crystal	system	method	result
ZrO₂:Sc,H (antipolar Pbca, Sc = 6.25% of cations, H = 3.12% of anions)	stress-free, one quasi-random Zr30Sc2O62H2 cell	r2SCAN+rVV10	average AIM (Bader) charge of Sc 2.11 e; average AIM (Bader) charge of Zr 2.68 e; average AIM (Bader) charge of O -1.35 e; average AIM (Bader) charge of H -0.65 e
wurtzite-phase Al₀.₇₅Sc₀.₂₅N in which 2.08% vacancies on the cation sublattice are compensated by 2.08% vacancies on the nitrogen sublattice	stress-free, one quasi-random Al35Sc12N47 cell	r2SCAN+rVV10	average AIM (Bader) charge of Sc 1.89 e